Computed values

crystal	space group	method	result
In(101) on CaF2(110) (fluorite structure)	-	r²SCAN+rVV10	interfacial distance 2.85 angstrom
TiSi$_2$ (111) (Fddd)/AlN (10$\bar{1}$0) stack	-	r²SCAN+rVV10	minimum atom–atom distance between film and substrate 1.80 angstrom; interfacial dipole energy 1.06 eV
Ni$_5$Ge$_3$ (001)/AlP (110) stack	-	r²SCAN+rVV10	minimum atom–atom distance between film and substrate 2.14 angstrom; interfacial dipole energy -0.121 eV
P63/mmc YSF(10-10) on P-4m2 AlGaAs2(100) [zincblende (110)]	-	r²SCAN+rVV10	separation work 0.893 J m-2; minimum atom–atom distance between film and substrate 2.27 angstrom; interfacial dipole energy -0.135 eV
Te (10$\bar{1}$0)/InP (100) stack	-	r²SCAN+rVV10	minimum atom–atom distance between film and substrate 2.49 angstrom; interfacial dipole energy -0.630 eV
MgIn2GeN4	I-42m	derived from HSE06 and from an estimate of the branch point (r²SCAN)	E$_{BP}$ − E$_{CBM}$ (shifted) 0.109 eV
CaF$_2$ (111)/Ba$_3$As$_2$O$_8$ (0001) stack	-	r²SCAN+rVV10	separation work 0.273 J m-2; minimum atom–atom distance between film and substrate 2.74 angstrom; interfacial dipole energy 0.291 eV
fcc Co (110)/CoSn$_2$ (101) stack	-	r²SCAN+rVV10	separation work 3.02 J m-2; minimum atom–atom distance between film and substrate 2.32 angstrom; work function difference (Co minus CoSn$_2$) 0.122 eV